## monoclinic HfO2 in No. 14, Ca_Hf-Ti_Hf associate
PBE0 results
remark: the host may rearrange around Ca_Hf–Ti_Hf(0)
transition level above valence band (0/-2): 1.65 eV

## CsNa8B21O36 in I-4, F on O's site, site 8g at 0.1 0.79 0.96
hybrid DFT (HSE06) results
transition level above valence band (+1/-1): 4.94 eV
transition level below conduction band (+1/-1): 1.61 eV